- Fe₃OsY₂ (#166): r²SCAN V/N 17.1 A^3/atom
- InMo₂N₃ (#4): r2SCAN+rVV10 V/N 12.5 A^3/atom
- Pa2GeS (I41/amd): r²SCAN density 10.25 g/cm³, signed distance to the hull of all other phases (positive above) 6 meV/atom, atomisation energy per atom 6.05 eV per atom, density of states at the Fermi level 0.81 per eV per atom
- Nb₂O₈Ta (#2): HSE calculated band-gap energy 3.79 eV